Computed values

formula, symmetry, case, functional, remark, defect formation energy [eV]
LiMnSb, P4/nmm, "neutral H interstitial, 24-atom cell, from the pure elements", HSE06, doubtful: it includes the strain energy of another functional's geometry, 1.10
Li2MgZrSe4, P2/m, "neutral Zr vacancy, 32-atom cell, from the pure elements", PET-OMat-S+D3(BJ) (machine-learned potential), -, 7.24